DFT results

WC predicts that δ-WN(11-20) surface (14.2 Å thick film) has a N(E) within ~0.2 eV of EF of 0.494 states/eV per atom.
LDA predicts that a two-dimensional crystal of 3R-NbSe2 (R3m, no. 160) (4-layer stack) has a N(E) within ~0.2 eV of EF of 0.886 states/eV per atom.
GGA-PBEsol gives the (110) surface of delta′-Ti2N (I41/amd) (7.3 Å film) a N(E) within ~0.2 eV of EF of 0.893 states/eV per atom.
LDA predicts that a sheet of Ti2CTe2 (I4/mmm) (3 layers) has a N(E) within ~0.2 eV of EF of 1.013 states/eV per atom.